First-principles data

formula	space group	case	theory	remark	result	experimental value
Bi2InFeO6	R3	-	DFT-r2SCAN	-	lattice constant a 5.730 Å; lattice constant c 14.26 Å	-
2H-molybdenum disulfide	P6_3/mmc	lithium-for-molybdenum substitution (LiMo), 1 in 8	r2SCAN+rVV10	doubtful: the moment doesn't fit the electron count, so bands are partly filled on this k-mesh	net spin moment of the cell 2.188 μB; largest spin moment on one atom 0.309 μB	-
Ra2ZrO4 (0 0 1) surface	I4/mmm	13.8 Å film	DFT-HSE06	-	electron affinity 0.68 eV	-
Pt3Ag2Cu2	P-1	-	SevenNet-l3i5 (machine-learned potential)	-	volume 15.2 Å³/atom	-
YMn2Al2C	P4/mmm	nitrogen-for-carbon substitution (NC), 1 in 4	DFT-PBEsol	-	density of states within about 0.4 eV of the Fermi level 0.551 states/eV per atom; spin polarisation near the Fermi level -13.98 %; net spin moment of the cell 7.084 μB; largest spin moment on one atom 1.050 μB	-
Sr2Rh3Pt	R-3m	neutral rhodium-on-platinum antisite defect (RhPt), 24-atom cell, from the pure elements	PET-OMAD-S (machine-learned potential)	-	formation energy 1.09 eV	-
La2Ni3Ge	P-6m2	(11-20) surface, 8.2 Å film	DFT-HSE06	doubtful: it includes the strain energy of another functional's geometry	surface energy 1.31 J/m2	-
LaO2	C2/m	phosphorus-for-oxygen substitution (PO) (5-fold site), 1 in 36	DD-PBE0	-	computed gap between filled and empty levels 2.270 eV; net spin moment of the cell 1 μB; largest spin moment on one atom 0.292 μB	-
Au5Ag2	P-1	neutral vacancy on the silver sublattice (VAg), 28-atom cell	GAM	-	density of states within about 0.4 eV of the Fermi level 0.266 states/eV per atom	-
δ-Al3Ni2	P-3m1	Sn substituting for Al (11-fold site), 1 in 18	DFT-PBEsol	-	density of states within about 0.4 eV of the Fermi level 0.273 states/eV per atom	-
V4CrMn3	P4/mmm	-	DFT-HSE06	-	density of states within about 0.2 eV of the Fermi level 0.442 states/eV per atom	-
HfPtS3Se	Pm	atomically thin sheet, 1 layer	HSE03	-	computed smallest direct gap 1.903 eV; hole mass (harmonic mean over directions) 0.590 m_e	-
Sr3MnFeO7	I4mm	-	DFT-r2SCAN	-	density of states within about 0.4 eV of the Fermi level 0.107 states/eV per atom; largest spin moment on one atom 3.081 μB	-
Nb8CN3	P-3m1	chlorine-for-nitrogen substitution (ClN) (site 2 of 2), 1 in 12	PBEsol+DMFT	-	largest lasting moment of a d shell in the paramagnet 0.097 μB; largest instantaneous moment of a d shell 1.697 μB	-
CsB3H3	Fm-3m	neutral vacancy on the hydrogen sublattice (VH), 28-atom cell, from the pure elements	r2SCAN+D3(BJ)	doubtful: it includes the strain energy of another functional's geometry	formation energy 2.23 eV	-
SbVS4	C2/m	sheet, 1 layer	r2SCAN+rVV10	doubtful: it includes the strain energy of another functional's geometry	formation energy -0.64 eV/atom	-
CaPdIn4	Cmcm	-	DFT-r2SCAN	-	volume 23.6 Å³/atom	-
Sr4Al6O12S	I-43m	tin-for-aluminum substitution (SnAl), 1 in 12	DFT-r2SCAN	-	substitution energy 6.45 eV	-
Ti3FeRh2	P4/mmm	-	MACE-MPA-0 (machine-learned potential)	-	formation energy -0.65 eV/atom	-
orthorhombic palladium monosilicide	-	-	DFT-HSE06	-	computed band gap 0.00 eV	band gap = 0 eV (B31, a metal, no gap)
In3GaAl2N6	C2	(100) surface, 14.9 Å film	r2SCAN+D3(BJ)	-	computed band gap 1.18 eV	-
Hf4GePN2	P-6m2	-	DFT (LDA)	-	density of states within about 0.4 eV of the Fermi level 0.339 states/eV per atom	-
Ta4V2C3	P3m1	neutral vacancy on the vanadium sublattice (v(V)) (site 1 of 2), 36-atom cell	DFT-r2SCAN	-	density of states within about 0.4 eV of the Fermi level 0.418 states/eV per atom	-
Sn4S6SeTe	P3m1	antimony-for-tin substitution (SbSn) (site 4 of 4), 1 in 16	DFT (LDA)	-	density of states within about 0.4 eV of the Fermi level 0.176 states/eV per atom	-